DFT results

compound; space group; case; functional; remark; isotropic hyperfine coupling constant a_iso for ¹¹⁵In [MHz]; axial hyperfine parameter b for indium-115 (with A∥ = a + 2b) [MHz]
bixbyite In2O3; -; technetium replacing indium, charge +2, spin 1, on the In site with 6 O at a mean 2.19 Å, about C2 symmetry, nucleus: In with 6 O at 2.10 to 2.37 Å, 3.41 Å from the atom with the most spin, mean of 2 alike; PBEsol on HSE06 geometries; the isotropic part lacks core polarization; 27.5; 1.43
zinc-blende InP; F-43m; complex formed by an indium-site vacancy and a hydrogen interstitial defect, charge -1, spin 1/2, about Cs symmetry, nucleus: In with 4 P at 2.53 to 2.59 Å, 6.41 Å from the atom with the most spin, mean of 2 alike; r2SCAN on HSE06 geometries; "the isotropic part lacks core polarization; in a test radical the isotropic part was over 25% off the all-electron value"; 34.2; 4.28
InGaZnO4; P2/m; Li on Zn's site next to Sn on Ga's site, Ga and Zn ordered in rows, charge +1, spin 1/2, about C1 symmetry, nucleus: In with 6 O at 2.15 to 2.24 Å, 4.61 Å from the atom with the most spin; hybrid DFT (HSE06); the isotropic part lacks core polarization; -18.4; 0.50